Computed values

r2SCAN meta-GGA run on Mo self-diffusion along the coincidence interface of Mo(110) with Ti(0001), near-coincidence match 15:14, rotated through 0.4°, Ti layer strained in plane by 1.4% and -0.6% (remark: this method missed its lab check; an idealized interface; may depend on the cell's width; metastable, as the host can rebuild around the defect; the interface's composition is only metastable; not relaxed in its magnetic state) finished: E^f_SIA (Mo) = -0.82 eV